Computed values

Ca4LaY3Zn4 [Cm] was studied in SevenNet-0 (machine-learned potential), where its aggregate shear-wave velocity VS equals 1.847 km/s and its Debye temperature from elastic constants equals 201.5 K.

Within r2SCAN, ordered In0.25Al0.75P [Cm] is found to have a mean atomic volume of 21.7 Å3/atom.

Within r²SCAN+rVV10, Sr3Al [P4/mmm] is found to have a mean atomic volume of 42.6 Å3/atom.

CoSi2 [I4/mcm] (at 6 GPa) was studied in r2SCAN, where its frequency of the lowest Γ-point optical mode (negative values denote imaginary frequencies) equals 184.7 1/cm.